Calculations on Rb$_{3}$TaSe$_{4}$ [No. 217] with DFT (PBE) yield an average volume per atom of 37.8 Å³ per atom.
With r2SCAN meta-GGA, we obtain for ZrIrP [No. 186] an average volume per atom of 16.8 Å³ per atom.
With r2SCAN meta-GGA, we obtain for Li$_{2}$ZnO$_{2}$ [No. 216] an average volume per atom of 9.9 Å³ per atom.
Calculations on Y$_{2}$SiBr$_{2}$ [No. 166] with r2SCAN+rVV10 yield an average volume per atom of 28.5 Å³ per atom.
With PBE0, we obtain for RbF$_{3}$ [No. 166] an average volume per atom of 24.9 Å³ per atom.
Calculations on Rb$_{2}$GeAs$_{2}$ [No. 72] with r2SCAN+rVV10 yield an average volume per atom of 32.9 Å³ per atom.
Calculations on PtRh$_{2}$O$_{4}$ [No. 10] with r2SCAN+rVV10 yield an average volume per atom of 11.2 Å³ per atom.
With r2SCAN meta-GGA, we obtain for LuCoSi [P4/nmm] an average volume per atom of 16.2 Å³ per atom.